{"formula": "Rb2CuNiCl6", "sg": "P-3m1", "case": "+2% biaxial strain in the (0001) plane, other dimensions held", "xc": "r2SCAN meta-GGA", "remark": "doubtful: the average over energy may be far from the value at the Fermi level itself, and can even change the other way", "DOS within ~0.2 eV of EF [states/eV per atom]": 0.492}
{"formula": "NbWS4", "sg": "P2/m, #10", "xc": "r2SCAN+rVV10", "DOS within ~0.2 eV of EF [states/eV per atom]": 0.515}
{"formula": "Lu4FeMg3", "sg": "P4/mmm", "xc": "r2SCAN meta-GGA", "DOS within ~0.2 eV of EF [states/eV per atom]": 0.504, "Hill shear modulus [GPa]": 35.37, "E_Hill [GPa]": 87.54, "elastic constant C11 [GPa]": 119.9, "elastic constant C12 [GPa]": 16.73, "elastic constant C13 [GPa]": 39.84}
{"formula": "Ba2CuO2Cl2", "sg": "I4/mmm", "xc": "LAK", "DOS within ~0.2 eV of EF [states/eV per atom]": 0.125}
{"formula": "VAu", "sg": "P2_1/m, #11", "xc": "DFT-LDA", "remark": "doubtful: the k-mesh, or the interpolation on it, may be too coarse", "DOS within ~0.2 eV of EF [states/eV per atom]": 0.793}
{"formula": "YFe2Sn2", "sg": "I4/mmm", "xc": "WC", "DOS within ~0.2 eV of EF [states/eV per atom]": 0.556, "spin polarisation in the vicinity of the Fermi level [%]": -30.97, "maximum local spin moment [μB]": 2.627}
{"formula": "Pt5AgSi", "sg": "P4/mmm, #123", "xc": "r2SCAN+SOC", "DOS within ~0.2 eV of EF [states/eV per atom]": 0.678}
{"formula": "CrRh3", "sg": "Pm-3m, #221", "xc": "DFT-LDA", "DOS within ~0.2 eV of EF [states/eV per atom]": 0.891, "avg. Fermi velocity vF [10⁵ m/s]": 4.945, "spin polarisation in the vicinity of the Fermi level [%]": 39.87, "maximum local spin moment [μB]": 1.353, "magnetocrystalline anisotropy energy (positive for an easy axis) [meV atom⁻¹]": 0.000, "MAE density (easy axis if positive) [MJ/m³]": 0.000}